compound & system & method & remark & site-averaged root-mean-square width of the overall ESR hyperfine envelope from In, Ga and H nuclei (29 sites) [mT] & square root of the second central moment of the full In, Ga and H EPR hyperfine pattern, minimum over 29 sites [mT] & square root of the second central moment of the full In, Ga and H EPR hyperfine pattern, maximum over 29 sites [mT] & 1σ spread over 29 sites in the rms width of the full EPR spectrum due to In, Ga and H hyperfine splittings [mT] \\
\hline
a-InGaZnO$_{4}$ at a low density of 5.53 g/cm³ & O vacancy (charge +1) & r2SCAN meta-GGA & not checked against measurements; a learned potential made the glass; such forms are almost never the stable ones; some sites may ionize in a larger cell & 192.1 & 11.5 & 532.5 & 147.8 \\